| Compound | System | Method | Remark | Result |
|---|---|---|---|---|
| RP-structured Ca5Ti4O13 | stress-free, space group Cmc21, the ideal Ruddlesden-Popper cell's axes a ≤ b | r²SCAN+rVV10 | not checked against measurements | mean Ti polar displacement ⟨u_a⟩ 0.019 Å; average b-axis polar displacement of titanium atoms 0.019 Å; mean Ti polar displacement ⟨u_c⟩ 0.000 Å |
| a (111) superlattice of perovskite SrTiO3 and BaZrO3 | 1 and 1 cation planes in turn, stress-free, space group P1, pseudocubic axes a ≤ b ≤ c | LDA | not checked against measurements; its symmetry isn't settled; omits the quantum motion that keeps real SrTiO3 non-polar | mean Ti polar displacement ⟨u_a⟩ 0.000 Å; average b-axis polar displacement of titanium atoms 0.002 Å; mean Ti polar displacement ⟨u_c⟩ 0.000 Å; ionic dipole moment per unit volume from formal charges 0.3 μC/cm² |